DFT (PBEsol) run on Zn2MgO3 (P3m1), (0001) in-plane biaxial strain of +2% finished: lowest optical phonon at the zone centre (negative if imaginary) = 79.87 cm⁻¹, mean lattice thermal conductivity at 300 K = 31.85 W/(m K), lattice thermal conductivity across the c axis at 300 K = 35.25 W/(m K), lattice thermal conductivity along the c axis at 300 K = 25.03 W/(m K), mean lattice thermal conductivity at 300 K with a single isotope of each element = 33.98 W/(m K)
DFT (r2SCAN) run on tetragonal zirconium oxide finished: lowest optical phonon at the zone centre (negative if imaginary) = 102.1 cm⁻¹, mean electronic relative permittivity = 5.073, long-wavelength refractive index (mean over directions) = 2.252, birefringence (extraordinary less ordinary index) = -0.132; vs measured: electronic permittivity = 4.9 (tetragonal, average over directions); ZrO2 (phase not stated): size of the birefringence = 0.07; ZrO2 (tetragonal, P42/nmc): refractive index = 2.05 (film, visible region, approximate)
DFT (r2SCAN) run on Al5N2P2As (R3m), -2% uniaxial strain along [1-100] finished: lowest optical phonon at the zone centre (negative if imaginary) = 59.76 cm⁻¹
hybrid DFT (HSE06) run on CdIrSr2 (Cm), (001) in-plane biaxial strain of +0.75% finished: lowest optical phonon at the zone centre (negative if imaginary) = 77.07 cm⁻¹